crystal	symmetry	theory	result
Hf₅Te₄	I4/m	r²SCAN	ρ_calc 10.69 g/cm^3; decomposition energy (negative if stable) 27 meV atom⁻¹; cohesive energy 5.26 eV per atom; N(EF) 0.58 per eV per atom
Y₃Te₄	R3̄m	r2SCAN+rVV10	ρ_calc 5.63 g/cm^3; decomposition energy (negative if stable) 100 meV atom⁻¹; cohesive energy 4.87 eV per atom; N(EF) 0.26 per eV per atom
CsCuO	I41/acd	r2SCAN+U	ρ_calc 4.90 g/cm^3; decomposition energy (negative if stable) 35 meV atom⁻¹
Mg3B4O	P-3m1	r²SCAN	ρ_calc 2.90 g/cm^3; decomposition energy (negative if stable) 13 meV atom⁻¹; cohesive energy 4.96 eV per atom; N(EF) 0.14 per eV per atom
CdIn	P6₃/mmc	r2SCAN+rVV10	ρ_calc 7.37 g/cm^3; decomposition energy (negative if stable) 65 meV atom⁻¹; cohesive energy 1.92 eV per atom; N(EF) 0.35 per eV per atom
Li₁₆Cu₃₂GaGe₃Si₁₂	Fmmm	r²SCAN	ρ_calc 6.10 g/cm^3; decomposition energy (negative if stable) 27 meV atom⁻¹; cohesive energy 3.65 eV per atom; N(EF) 0.23 per eV per atom
Zn3BeS4	P-43m	r²SCAN	ρ_calc 3.80 g/cm^3; decomposition energy (negative if stable) 20 meV atom⁻¹; cohesive energy 3.53 eV per atom
Zn₂Mn₂GeO₈	C2/m	r²SCAN	ρ_calc 5.50 g/cm^3; decomposition energy (negative if stable) 21 meV atom⁻¹; cohesive energy 4.63 eV per atom
CrFe₃Si₄	P2₁	r²SCAN	ρ_calc 6.12 g/cm^3; decomposition energy (negative if stable) 23 meV atom⁻¹; cohesive energy 4.76 eV per atom; N(EF) 0.46 per eV per atom
CdZnHf₂N₄	R3m	r2SCAN+rVV10	ρ_calc 9.94 g/cm^3; decomposition energy (negative if stable) 80 meV atom⁻¹; cohesive energy 5.55 eV per atom
Ni₂AlB₂	Cmmm	r²SCAN	ρ_calc 6.03 g/cm^3; decomposition energy (negative if stable) 140 meV atom⁻¹; cohesive energy 5.29 eV per atom; N(EF) 0.22 per eV per atom
Sc₃ZrC₃O	Pm3̄m	r²SCAN	ρ_calc 4.65 g/cm^3; decomposition energy (negative if stable) 36 meV atom⁻¹; cohesive energy 6.87 eV per atom; N(EF) 0.26 per eV per atom